DFT results

the reaction N2H4* → 2 NH2* on Mo(110) precovered with 2.3 acac per nm², 1.75 nm² cell, acac: acetylacetonate by rev-vdW-DF2 (remark: the layer has a lower arrangement that the search missed) → N···N distance in the TS, breaking bond 1.84 Å, imaginary frequency of the transition state (magnitude, rigid slab) 542 1/cm, net adsorbate charge at the transition state from Bader analysis -0.17 e, zero-point energy correction to the forward activation energy -0.12 eV
SiHCl₃(ads) → SiHCl₂(ads) + Cl(ads) on Si-terminated tetragonal MoSi₂(112), CO-precovered at 8.1 nm⁻², slab cell with a surface area of 1.24 nm² by harmonic transition-state theory on r2SCAN+rVV10//rev-vdW-DF2 (remark: the same calculation in rev-vdW-DF2 missed its lab check on clean surfaces' barriers; the surface itself rearranges; the layer rearranges into a lower form than its reference; an adsorbed state may be short-lived; the layer has a lower arrangement that the search missed; the barrier may be too high, as the path starts above the reactants' lowest state; counts from the reactant's rearranged layer; the top may be too high, as its layer is in a higher form than the reactant's; may include a further rebuilding of the surface; a lower path, on which other bonds change too, may exist; may be too fast, as any rise to the separated fragments isn't counted) → log10 of the forward rate constant in s⁻¹ at 200 °C -9.5, log10 of the forward rate constant in s⁻¹ at 300 °C -5.7, log10 of the forward rate constant in s⁻¹ at 400 °C -3.1
(010)-oriented β-Ga₂O₃ with a hydroxylated surface (terminal OH: 5.8 × 10¹⁴ cm⁻², bridging OH: 5.8 × 10¹⁴ cm⁻²), C atom (in C4H10AlO; bonded to H, O and 2 C) of the adsorbed product of the step O-H* + AlMe2(OiPr) → O-AlMe(OiPr)* + CH4, adsorbed at a surface density of 0.73 × 10¹⁴ per cm² by HSE06 ΔSCF on r2SCAN+rVV10 geometries (remark: not checked against measurements; the product may have lower forms) → carbon 1s core-electron binding energy shift (ΔCEBE) relative to C bonded to H, O and 2 C in gaseous (CH3)2AlOCH(CH3)2 -0.47 eV
amorphous In-Ga oxide (In:Ga = 3:1), O atom (bonded to 4 In; 1.86 Å from the defect) at an O vacancy (charge +2; the missing O was bonded to 3 In and 1 Ga; nearest metals In at 2.0 Å, In at 2.0 Å, Ga at 2.2 Å, In at 2.6 Å and Ga at 3.7 Å) by r2SCAN meta-GGA (remark: such values missed their lab check; a learned potential made the glass) → NQCC C_Q for ¹⁷O 2.23 MHz, asymmetry parameter η of the electric field gradient tensor 0.53
one C atom on free-standing monolayer 1H-WSe2 with two Se vacancies, one in each face and as close as they can be by r2SCAN+rVV10 (remark: r2SCAN+rVV10 missed the one such barrier measured; bonds of the sheet break open; only between two bound sites, not for getting free) → sheet-crossing barrier E_b referenced to the landing site 0.29 eV
reaction RhCp(CO)2* → Rh(CO)2* + (Cp)* on Rh(211) precovered with 11.2 H per nm², slab cell with a surface area of 1.78 nm² by harmonic transition-state theory on optB88-vdW//rev-vdW-DF2 (remark: the same calculation in rev-vdW-DF2 missed its lab check on clean surfaces' barriers; only an estimate, as no saddle converged; may be too fast, as any rise to the separated fragments isn't counted) → log10 of the reactive sticking probability at 300 °C, assuming no blocking by the layer 0.0
wurtzite AlN, vacancy-Ga pair (V_Al–Ga_Al), charge -2, spin 1/2, about Cs symmetry, nucleus: N with 3 Al at 1.79 to 1.80 Å, 3.49 Å from the atom with the most spin by HSE06 hybrid DFT → ¹⁴N NQCC -0.43 MHz, η_Q 0.07, local spin population from Voronoi analysis 0.020 electrons, local s-channel spin population (PAW-sphere projection) 0.001 electrons, atomic p spin population ρ_p (PAW sphere) 0.015 electrons
AlH on Al-terminated D0₂₃-ZrAl₃(110) by r2SCAN+rVV10//rev-vdW-DF2 (remark: the same calculation in rev-vdW-DF2 missed its lab check) → E_form (ref. Al(s), H₂(g)) -0.09 eV